Computed values

crystal  symmetry  case  functional  result
Al3 Co2 Ni2 Pt1  Cmmm, orthorhombic  neutral antisite Co on the Al sublattice (8-fold site), supercell of 32 atoms  HISS  electronic density of states near the Fermi level (within about 0.4 eV) 0.267 states/eV per atom; spin polarisation in the vicinity of the Fermi level -6.70 %; total spin magnetic moment of the cell 16.95 Bohr magnetons; max. atomic spin moment m$_{s}$ 2.168 Bohr magnetons
PtZn3  Pm-3m  Mn substituting for Pt, 1 in 8  HSE06  electronic density of states near the Fermi level (within about 0.4 eV) 0.228 states/eV per atom; spin polarisation in the vicinity of the Fermi level 6.71 %; total spin magnetic moment of the cell 3.754 Bohr magnetons; max. atomic spin moment m$_{s}$ 4.203 Bohr magnetons
Cu1 Mn2 Pd5  I4/mmm, tetragonal  substitutional Co on the Cu site, site fraction 1/4  PBEsol  electronic density of states near the Fermi level (within about 0.4 eV) 0.795 states/eV per atom; spin polarisation in the vicinity of the Fermi level 2.61 %; total spin magnetic moment of the cell 37.63 Bohr magnetons; max. atomic spin moment m$_{s}$ 3.888 Bohr magnetons
Sr2Ga3Al  P-6m2  Si substituting for Ga (site 2 of 3), 1 in 12  BEEF-vdW  electronic density of states near the Fermi level (within about 0.4 eV) 0.435 states/eV per atom
ThSi2-type YSi2  I41/amd  Ti substituting for Y, 1 in 10  r2SCAN  electronic density of states near the Fermi level (within about 0.4 eV) 0.433 states/eV per atom
Cr2 V3 W6  C2/m, monoclinic  -  N12  electronic density of states near the Fermi level (within about 0.4 eV) 0.594 states/eV per atom
Ni7 Pt5  C2/m, monoclinic  substitutional Pd on the Ni site (site 2 of 3), site fraction 1/21  PBEsol  electronic density of states near the Fermi level (within about 0.4 eV) 1.486 states/eV per atom; spin polarisation in the vicinity of the Fermi level -44.92 %; total spin magnetic moment of the cell 18.36 Bohr magnetons; max. atomic spin moment m$_{s}$ 0.802 Bohr magnetons
Nb2VFe  P4/mmm  -  r2SCAN  electronic density of states near the Fermi level (within about 0.4 eV) 0.841 states/eV per atom
Al1 In3 P1 Sb3  R3m, rhombohedral  -  PBEsol  electronic density of states near the Fermi level (within about 0.4 eV) 0.066 states/eV per atom
Ba2 Ge6 Sr1  Immm, orthorhombic  -  r2SCAN+SOC  electronic density of states near the Fermi level (within about 0.4 eV) 0.305 states/eV per atom
TaMo3Se7Te  P3m1  -  MS0  electronic density of states near the Fermi level (within about 0.4 eV) 0.247 states/eV per atom
In4 Pd11 Si1  Immm, orthorhombic  middle one of the dopant pairs  HSE12s  electronic density of states near the Fermi level (within about 0.4 eV) 0.268 states/eV per atom
As3 Sc10 Se3  P31m, trigonal  neutral vacant Sc site (5-fold site), supercell of 48 atoms  PBEsol  electronic density of states near the Fermi level (within about 0.4 eV) 0.741 states/eV per atom
Ga4 Ir1 Rh2 Sr1  R$\bar{3}$m, rhombohedral  substitutional Ba on the Sr site, site fraction 1/4  OFR2  electronic density of states near the Fermi level (within about 0.4 eV) 0.406 states/eV per atom
Al4 Cu2 Ir1 Ni1  Cmm2, orthorhombic  neutral antisite Cu on the Al sublattice (site 2 of 3), supercell of 32 atoms  HISS  electronic density of states near the Fermi level (within about 0.4 eV) 0.175 states/eV per atom
Hf1 N6 Y5  C2/m, monoclinic  neutral vacant Y site (site 2 of 3), supercell of 36 atoms  r2SCAN  electronic density of states near the Fermi level (within about 0.4 eV) 0.027 states/eV per atom
Rh1 Ta1 (001) surface  Pmma, orthorhombic  thickness t = 14.3 Å  r2SCAN  electronic density of states near the Fermi level (within about 0.4 eV) 0.856 states/eV per atom
Cr2 Mn1 V1  I4/mmm, tetragonal  substitutional Ni on the Mn site, site fraction 1/8  PBEsol  electronic density of states near the Fermi level (within about 0.4 eV) 0.855 states/eV per atom; spin polarisation in the vicinity of the Fermi level 2.15 %; max. atomic spin moment m$_{s}$ 0.308 Bohr magnetons
Ir2PdZn4  I4/mmm  Ag substituting for Pd, 1 in 4  HSE06  electronic density of states near the Fermi level (within about 0.4 eV) 0.191 states/eV per atom
SrMg6Ga2  P4/mmm  Cd substituting for Mg (site 1 of 3), 1 in 24  PBEsol+D3(BJ)  electronic density of states near the Fermi level (within about 0.4 eV) 0.399 states/eV per atom
Ti3 W1  Cmcm, orthorhombic  neutral vacant W site, supercell of 32 atoms  PBEsol  electronic density of states near the Fermi level (within about 0.4 eV) 1.412 states/eV per atom
Co1 Mo2 Ni1  I4/mmm, tetragonal  neutral vacant Ni site, supercell of 32 atoms  r2SCAN+rVV10  electronic density of states near the Fermi level (within about 0.4 eV) 0.715 states/eV per atom; spin polarisation in the vicinity of the Fermi level 19.25 %; total spin magnetic moment of the cell 8.929 Bohr magnetons; max. atomic spin moment m$_{s}$ 1.406 Bohr magnetons
Cu2 La2 O5  Pbam, orthorhombic  substitutional Mo on the La site, site fraction 1/8  HISS  electronic density of states near the Fermi level (within about 0.4 eV) 0.159 states/eV per atom
Ru1 Si3 Th1  I4mm, tetragonal  neutral vacant Si site (5-fold site), supercell of 25 atoms  PBEsol  electronic density of states near the Fermi level (within about 0.4 eV) 0.374 states/eV per atom